Calculated properties

Ni(PF3) adsorbed on the Ni/Si-terminated NiSi(111) surface; rev-vdW-DF2 (remark: this method missed its lab check); formation energy (against Ni(s), HF(g), PH3(g) and H2(g)) -3.56 eV
O-vacancy defect near the interface of an amorphous Al2O3 film on amorphous In3GaZn2O8, interface 1, depth 2.6 Å into a-In3GaZn2O8, CN(In) = 3, CN(Zn) = 1, Fermi energy at the a-In3GaZn2O8 VBM, molecular O2 as reference; HISS (remark: one site in one model; not checked against measurements); formation energy (charge 0) 3.54 eV